Computed values

When a slab cut parallel to the (100) plane of La-Au-Al compound LaAu₃Al₃ (thickness ≈ 9 Å, indices referred to the ordered cell, Tl substituted for the outermost Al) is calculated with HISS, the electronic density of states near the Fermi level (within about 0.2 eV) is 0.461 states/eV per atom.